DFT results

We ran r2SCAN on a Zn atom (bonded to 3 O and 1 H; to 4 O without the defect; 1.76 Å from the defect) at an O vacancy holding one H (charge -1; as H on metal; the missing O was bonded to 4 Zn; nearest metals Zn at 1.8 Å, Zn at 1.9 Å, Zn at 2.4 Å, Zn at 2.6 Å and Zn at 3.2 Å) in amorphous In-Zn oxide (In:Zn = 1:5) (remark: not checked against measurements; a learned potential made the glass; it may ionize in a larger cell; metals trap two of the electrons, and in HSE06 such forms are almost never as stable as charge +1; without the cell's charged background, about 0.2 eV higher per unit of positive charge; with the core hole its sign may differ) and found that its initial-state chemical shift of the Zn 1s binding energy from its mean in the defect-free film is 0.47 eV and its initial-state zinc 1s core-electron binding energy minus that of the same atom without the defect is 0.72 eV. When the F-for-O substitution in amorphous In-Ga oxide with 2 In to every 1 Ga (O site with d(O–Ga) = 1.85 Å and d(O–In) = 2.07, 2.11 Å in the defect-free cell, ε_F at CBM, μ = ½E(F₂) and ½E(O₂)) is calculated with HISS (remark: a learned potential made the glass; not checked against measurements; one site in one model; may include the glass's own relaxation), the E_f (q = +1) is -0.52 eV and the E_f (q = -1) is 1.19 eV. We ran RPBE//r²SCAN+rVV10 on the reaction Zn(HCOO)2* + 2 H* (on O) → Zn vacancy holding 2 H + Zn(HCOO)2(g) at a top Zn atom (originally bonded to 3 O) on bare wurtzite ZnO(10-10) (1.34 nm² cell) (remark: not checked against measurements; a state may be metastable) and found that its etch product desorption energy is 1.73 eV. When the reaction PH3(g) → PH2* + H* (dissociative adsorption; PH2 goes to the Ga atom and H to the Ge atom) at the two atoms of one dimer (bare Ge and bare Ga) on 2×1-reconstructed clean Ge(001) (A = 2.56 nm² per surface cell) is calculated with r²SCAN+rVV10, the P-Ga internuclear distance across the new bond in the optimized product structure is 2.34 Å and the H-Ge internuclear distance across the new bond in the optimized product structure is 1.54 Å. We ran DD-r²SCAN on N on O's site in hexagonal La2O3 (space group P-3m1) (in its lowest form at each charge) (remark: its two charges lie on unlike sites or axes; not checked against measurements) and found that its acceptor level (0/-) above E_v is 2.90 eV, its pressure coefficient of the (0/-1) transition level relative to the valence band maximum is -4 meV/GPa and its pressure coefficient of the depth of the (0/-1) charge transition level below the conduction band edge is 7 meV/GPa. When an In atom (neighbours O at 2.07, 2.14, 2.23, 2.25 and 2.30 Å; H at 1.77 Å; nearest metal In at 3.00 Å; 1.77 Å from the defect) at interstitial H (charge -1; as H on metal; nearest metals In at 1.8 Å, In at 2.2 Å, In at 2.5 Å, In at 3.0 Å and In at 3.1 Å) in In-Ga-O in the amorphous phase (In:Ga at. ratio 3:1) is calculated with r2SCAN (remark: not checked against measurements; a learned potential made the glass; usually not the lowest form at this charge; without the cell's charged background, about 0.2 eV higher per unit of positive charge; with the core hole its sign may differ), the initial-state chemical shift of the In 1s binding energy from its mean in the defect-free film is -0.35 eV and the initial-state indium 1s core-electron binding energy minus that of the same atom without the defect is -0.40 eV. When the cleavage of adsorbed CHC into CH* and C* at the IrSi(011) surface terminated by Si atoms (Miller indices for b < a < c) is calculated with rev-vdW-DF2 (remark: this method missed its lab check; the barrier may be too low, as DFT didn't follow the whole path), the forward barrier E_a,fwd, referenced to the adsorbed reactant is 2.50 eV. We ran transition-state theory on rev-vdW-DF2//r²SCAN+rVV10 on the reaction O-Hf(NEtMe)3* + MeOH → O-Hf(NEtMe)2(OMe)* + HNEtMe (co-reactant's ligand exchange; following O-H* + Hf(NEtMe)4 → O-Hf(NEtMe)3* + HNEtMe; the grafted Hf is bonded to one O and one OH of the surface) on alpha-cristobalite SiO₂ (101) surface, single silanol coverage 4.9 /nm² (A = 1.63 nm² per surface cell) (remark: r2SCAN+rVV10 missed its lab check on barriers; a barrierless path may exist; the products lie above the transition state) and found that its log₁₀ of the first-order rate constant for reaction from the adsorbed state, in s⁻¹, at 100 °C is 11.2, its log₁₀ of the first-order rate constant for reaction from the adsorbed state, in s⁻¹, at 200 °C is 11.5, its log₁₀ of the first-order rate constant for reaction from the adsorbed state, in s⁻¹, at 300 °C is 11.8 and its log₁₀ of the first-order rate constant for reaction from the adsorbed state, in s⁻¹, at 400 °C is 12.0. We ran ωB97M-V without VV10//ωB97X-D3(BJ) on gaseous NbF4(NCO) (name: tetrafluoro(isocyanato)niobium) and found that its μ is 0.93 D. We ran transition-state theory on ωB97M-V//r²SCAN+rVV10 on the reaction O-H* + Hf(NEtMe)4 → O-Hf(NEtMe)3* + HNEtMe (Hf(NEtMe)4 = tetrakis(ethylmethylamido)hafnium) at a full inhibitor layer of (dimethylamino)trimethylsilane (bound by SiMe3(NMe2) + H* → SiC3H9* + C2H7N; 2.5 per nm²), less one molecule per cell, on OH-terminated amorphous HfO₂ (6.7 OH nm⁻²) (at a gas pressure of 10 Pa, in a 1.19 nm² simulation cell) (remark: not checked against measurements; one patch of a glass that a learned potential made; the top may be a constrained point on the way into the layer; with estimated vibrations) and found that its log10(k_−1/s⁻¹) for the reverse step at 250 °C is 2.4 and its decadic logarithm of the reaction probability per incident molecule at 250 °C is -4.4. When a Cl atom (in Cl2HSi; bonded to Si; one of 2 alike) of reacted SiHCl3 (split into Cl2HSi (on Ge) and Cl (on Si)) on p(2×2) asymmetric-dimer phase of clean Si₀.₅Ge₀.₅(100) (surface concentration Γ = 0.82 nm⁻²) is calculated with HSE06 ΔSCF on r²SCAN+rVV10 geometries (remark: not checked against measurements; one random arrangement of the alloy; other products may be lower), the chemical shift ΔE_b of the chlorine 2p3/2 binding energy relative to chlorine bonded to silicon in SiHCl₃ vapour is -1.92 eV. When an O atom (bonded to 1 In, 1 Ga and 1 Zn; 3.87 Å from the defect) at an O vacancy holding one H (charge -1; as H on metal; the missing O was bonded to 3 Ga; nearest metals Ga at 1.4 Å, Zn at 2.0 Å, Ga at 2.3 Å, Zn at 3.0 Å and Ga at 3.2 Å) in amorphous InGaZnO_x (In/Ga/Zn molar ratio 1/2/1) is calculated with r2SCAN (remark: such values missed their lab check; a learned potential made the glass; metals trap two of the electrons, and in HSE06 such forms are almost never as stable as charge +1), the C_Q(¹⁷O) is 6.03 MHz and the quadrupolar asymmetry is 0.04. We ran ωB97X-D3(BJ) on the reactant complex for gas-phase oxidative addition of HI to Ru(C₆H₆) to give RuH(C₆H₆)I (triplet state) and found that its I-H bond length (bond that breaks during the reaction) is 1.62 Å, its Mayer bond order of the reaction's scissile I–H bond is 0.93, its separation of the ruthenium and iodine atoms between which the reaction forms a bond is 2.62 Å, its Mayer bond order of the Ru–I bond formed in the reaction is 0.58, its separation of the ruthenium and hydrogen atoms between which the reaction forms a bond is 3.51 Å and its Mayer bond order of the Ru–H bond formed in the reaction is 0.03. We ran r2SCAN on polar o-Hf₀.₅Zr₀.₅O₂ with 3.12% of the cations replaced by Ca and 1.56% of the O sites left vacant as compensation (film orientation (001), biaxial strain 0%, one Zr₁₆Hf₁₅CaO₆₃ SQS, switching path: uniform, via tetragonal) (remark: the same calculation in r2SCAN+rVV10 missed its lab check; real films switch at far lower fields) and found that its intrinsic coercive field from the maximum slope of the switching path, forward is 10.4 MV/cm and its intrinsic coercive field from max. dE/dP along the path, backward switching is 8.6 MV/cm. When missing O atom with N added, near the boundary of amorphous HfO₂ on amorphous InGaZn₄O₇ (0.9 Å into the a-InGaZn₄O₇ from interface 2) is calculated with HSE06 (remark: one site in one model; includes a wider rearrangement of the stack; not checked against measurements), the binding energy of N relative to a free N atom (positive if bound), charge state +1 before and after binding is 4.32 eV. We ran r²SCAN+rVV10 on the reaction O-H* + MoCl5 → O-MoCl4* + HCl on 4H-SiC(0001) with 1 ML of OH (one atop each surface Si) (A = 0.98 nm² per cell) (remark: on the hexagonally stacked one of this polytype's two terraces) and found that its H–Cl separation at the saddle point for the bond that forms is 1.42 Å, its Mo–O separation at the saddle point for the bond that forms is 1.87 Å, its d_TS(O–H) of the bond cleaved in the reaction is 1.34 Å, its d_TS(Mo–Cl) of the bond cleaved in the reaction is 3.37 Å, its lower bound on the imaginary frequency of the transition state is 86 cm-1 and its ZPE(TS) − ZPE(separated reactants) is -0.12 eV. When a neutral Ni atom interacting with a neutral Re atom in vacuum (energies in the center-of-mass system, classical scattering by the repulsive branch of the lowest state identified) is calculated with scalar-relativistic MP2 (remark: not checked against measurements; less sure, as one determinant describes the pair poorly; far from CCSD(T), as second order isn't enough), the MTCS at 100 eV is 4.04 Å². We ran PW6B95-D3(BJ)//ωB97X-D3(BJ) on the reactant complex of the gas-phase reaction Ru(chd)(CO)2 + HOSiH2OSiH2OH → RuH(OSiH2OSiH2OH)(chd)(CO)2 (singlet; second reactant: a molecular model of a pair of neighbouring silanols; surface modeled: silica; chd: 1,3-cyclohexadiene) (remark: not checked against measurements) and found that its enthalpy at 298 K with respect to the infinitely separated reactants is -112.2 kJ mol⁻¹. We ran r²SCAN+rVV10 on a substrate-free film of 4 cation layers cut parallel to (0001) from a wurtzite-type AlN crystal (P63mc) (2×2 periodicity, ion pairs adsorbed at 3 per 33 Å², OH⁻ on the positive side and H⁺ on the negative side) (remark: not checked against measurements; rough, as the bare film leaves this phase) and found that its energy of reaction of the pristine film with H₂O, per charge pair formed on its faces (negative if exothermic) is -3.530 eV. We ran RPBE//rev-vdW-DF2 on layer of P adatoms on the (111) surface of Rh (in-plane cell area 1.01 nm²) (remark: the surface itself rearranges) and found that its adsorbate formation energy averaged over the layer, 19.9 nm⁻², with chemical potentials set by PH₃(g) and H₂(g) is -0.29 eV. We ran scalar-relativistic MP2 on a neutral P atom interacting with a neutral Ga atom in vacuum (lowest-energy electronic solution found, vs. two non-interacting atoms) (remark: not checked against measurements) and found that its interatomic potential at 1.8 Å is -0.447 eV and its interatomic potential at 2 Å is -1.407 eV. We ran CCSD(T)//ωB97X-D3(BJ) on the gas-phase dissociative ionization e⁻ + MoH2F3 → MoHF3⁺ + H + 2 e⁻ (remark: not checked against measurements) and found that its thermochemical threshold at 0 K is 11.31 eV. We ran r2SCAN on barium substituting for gallium in CuAu-ordered GaAlAs₂ (ordered alloy) and found that its unpaired-electron count n_unp at a net charge of 0 is 1, its unpaired-electron count n_unp at a net charge of -1 is 0.0 and its on-site magnetic moment of Ba in the 0 charge state, integrated over the PAW sphere is 0.03 μB. We ran r²SCAN+rVV10 on Ga:Hf₀.₅Zr₀.₅O₂ in the antipolar Pbca phase, 6.25 cation% Ga, with compensating V_O on 1.56% of O sites (ε_xx = ε_yy = +3% referred to the polar phase's (001) plane, this phase's own lowest-energy orientation, one SQS realization, Hf₁₅Zr₁₅Ga₂O₆₃) and found that its volume per cation is 34.14 Å³ and its σ_∥ (mean in-plane stress, tensile positive) is 10.8 GPa. When the gas-phase dissociation SiMe3(OtBu) → SiMe3 + OtBu is calculated with r²SCAN-D4//ωB97X-D3(BJ) (remark: not checked against measurements), the D_0 is 4.73 eV. We ran RPBE on nitrogen at a substitutional site in germanium (Ge) (at the measured lattice, charge 0, Td symmetry, local vibrational mode: the only one, 3-fold degenerate) (remark: the cell may be too small; may depend on the cell's size and k-points) and found that its wave number within the harmonic approximation is 368 cm-1. We ran r²SCAN + harmonic transition-state theory on a Si dangling bond (backed by three Si, a centre of the Pb family) near the interface of Si₄O₅N₂/Si(001) (0.9 Å into the Si from interface 1, total charge 0, reaction: Si-H + HF → Si-F + H2) (remark: one path at one site in one model; only H's modes are counted; no tunnelling; not checked against measurements) and found that its hydrogen/deuterium rate ratio of the back reaction at 125 °C is 1.8 and its hydrogen/deuterium rate ratio of the back reaction at 400 °C is 1.6. We ran HSE06 on r²SCAN geometries on a Ga atom (bonded to 4 O at 1.80 to 1.91 Å) (the higher in coupling of 2 such) in amorphous InGaZnO₄ quenched at 270 K/ps (sample 1, generated by quenching, no defect introduced) (remark: such values missed their lab check; a learned potential made the glass) and found that its quadrupole interaction constant C_Q of the ⁷¹Ga nucleus is 24.2 MHz. When a Ru atom (bonded to 4 O) of intact adsorbed RuO4 on clean (110) surface of molybdenum (surface concentration Γ = 0.89 nm⁻²) is calculated with PBEsol ΔSCF on r²SCAN+rVV10 geometries (remark: not checked against measurements; partly dissociated, with a bond stretched by over 18%; at best metastable, as a reacted form is lower; less sure for a transition metal in a compound), the shift in Ru 3d5/2 core ionisation energy (binding energy plus adsorbate-free surface work function) relative to ruthenium attached to 4 O in RuO₄ gas is -9.37 eV. When a neutral Cl atom interacting with a neutral Xe atom in vacuum (lowest electronic state found, classical scattering, repulsive part of the potential, Cl projectile on a stationary Xe target, lab-frame energy) is calculated with scalar-relativistic r²SCAN (remark: not checked against measurements), the nuclear stopping cross section per target atom at a projectile energy of 127 eV is 209 eV Å², the nuclear stopping cross section per target atom at a projectile energy of 381 eV is 368 eV Å², the nuclear stopping cross section per target atom at a projectile energy of 1270 eV is 601 eV Å² and the nuclear stopping cross section per target atom at a projectile energy of 3810 eV is 863 eV Å². When a neutral Cs atom interacting with a neutral Tl atom in vacuum (energies in the center-of-mass system, classical scattering by the repulsive branch of the lowest state identified) is calculated with scalar-relativistic CCSD(T) (remark: not checked against measurements), the MTCS at 100 eV is 6.38 Å², the MTCS at 300 eV is 4.09 Å², the MTCS at 1000 eV is 2.38 Å² and the MTCS at 3000 eV is 1.32 Å². When substitutional Zn at a site 1.5 Å below the W(100) surface is calculated with rev-vdW-DF2, the h_Zn above the clean-surface top atomic plane is -1.49 Å, the off-center displacement of Zn is 0.13 Å, the Zn–W NN distance is 2.62 Å, the QTAIM charge of Zn is -0.06 e and the Δr_max (host atoms) is 0.05 Å.